Simulation summary

LAK predicts that tetragonal Pt2CdGa (P4/mmm) has a formation energy of -0.5 eV/atom.
LDA predicts that PtSi2 (Pnnm) (remark: doubtful: it includes the strain energy of another functional's geometry) has a formation energy of -0.5 eV/atom.
r2SCAN gives tetragonal Ba2Ca2P2O (I4/mmm) a formation energy of -1.9 eV/atom.
r2SCAN predicts that Cd7S4Te2Se (Imm2) has a formation energy of -0.7 eV/atom.
LDA gives trigonal Ag2LaAs2 (P-3m1) a formation energy of -0.6 eV/atom.
In experiments on Li2UO4 (Pnma), the formation enthalpy is -1968.2 kJ/mol, or -2.9141 eV/atom (298.15 K, weighted average of two calorimetric cycles, solution calorimetry). r2SCAN+D3(BJ) predicts that tetragonal lithium uranate (Li2UO4) (I4/mmm) has a formation energy of -2.7 eV/atom.
PBEsol gives trigonal Ba2SH2 (P-3m1) a formation energy of -1.2 eV/atom.
LDA gives monoclinic TaWRu4Pt2 (C2/m) a formation energy of -0.3 eV/atom.
r2SCAN+SOC predicts that Pb2SnSSe2 (Imm2) (remark: doubtful: it includes the strain energy of another functional's geometry) has a formation energy of -0.5 eV/atom.
r2SCAN predicts that orthorhombic GaAl2SbAs2 (Imm2) has a formation energy of -0.5 eV/atom.
HSE06 gives hexagonal Tl3CO3F (P6_3/m) a formation energy of -1.3 eV/atom.
rev-vdW-DF2 predicts that hexagonal CaPtGe (P6_3/mmc) (remark: doubtful: it includes the strain energy of another functional's geometry) has a formation energy of -0.8 eV/atom.
PBEsol predicts that SrMg2P2O8 (P-3) has a formation energy of -2.8 eV/atom.
PET-OMat-S (machine-learned potential) predicts that monoclinic AgBa2Br5 (C2/c) has a formation energy of -1.9 eV/atom.
r2SCAN predicts that tetragonal ordered Zn0.25Cd0.75S (I-42m) has a formation energy of -0.9 eV/atom.
r2SCAN predicts that tetragonal Zn2LaInSi (I4mm) has a formation energy of -0.4 eV/atom.